First-principles data

Rb3SrCo4O8 (P-4) by r²SCAN+U -> net magnetization 0.06 Bohr magnetons per atom
Mg2SiO4 (Pmma) by r2SCAN meta-GGA -> net magnetization 0.00 Bohr magnetons per atom
Li10Cu2BN5 (P-3m1) by r2SCAN meta-GGA -> net magnetization 0.00 Bohr magnetons per atom
CsCu2Cl3 (Cmcm) by HSE06 hybrid DFT -> net magnetization 0.00 Bohr magnetons per atom
La2ReN3 (Immm) by r2SCAN meta-GGA -> net magnetization 0.00 Bohr magnetons per atom
KIn4S5 (C2/m) by r2SCAN meta-GGA -> net magnetization 0.00 Bohr magnetons per atom
Tl2NiMn2O6 (R-3) by r²SCAN+rVV10 (remark: the magnetic order is undecided) -> net magnetization 0.36 Bohr magnetons per atom
Hf4Co2In4Sn (P2/m) by r2SCAN meta-GGA -> net magnetization 0.00 Bohr magnetons per atom